DFT results

compound; symmetry; case; method; result
ZrNi3Ge2; P63/mmc; neutral Zr vacancy, 36-atom cell; r2SCAN; density of states N(E) averaged over approximately EF ± 0.4 eV 0.590 states/eV per atom
Sn3GeSi10; Cm; P substituting for Si (site 9 of 10), 1 in 50; r2SCAN; density of states N(E) averaged over approximately EF ± 0.4 eV 0.138 states/eV per atom
LaSc6Y; P-6m2; neutral La antisite on the Sc site (site 2 of 2), supercell of 24 atoms; r²SCAN+SOC; density of states N(E) averaged over approximately EF ± 0.4 eV 1.540 states/eV per atom
OSc3Sn; Pm-3m; neutral O vacancy defect, supercell of 35 atoms; LDA; density of states N(E) averaged over approximately EF ± 0.4 eV 0.929 states/eV per atom
Cr3Hf2Si; P63/mmc; -; r²SCAN+SOC; density of states N(E) averaged over approximately EF ± 0.4 eV 0.865 states/eV per atom
CuGe2Mn2; P2/c; As-for-Ge substitution (6-fold site), 1 in every 12 substituted; PBEsol; "density of states N(E) averaged over approximately EF ± 0.4 eV 0.615 states/eV per atom; spin polarization ratio near the Fermi energy -11.98 %; total spin moment per cell 19.65 μ_B; largest single-site spin moment (m_max) 1.795 μ_B"
Cu3Au-type Pt3Ti; -; -; LDA; density of states N(E) averaged over approximately EF ± 0.4 eV 0.832 states/eV per atom
Pd3Pt12V; P4/mmm; -; r²SCAN+SOC; density of states N(E) averaged over approximately EF ± 0.4 eV 1.233 states/eV per atom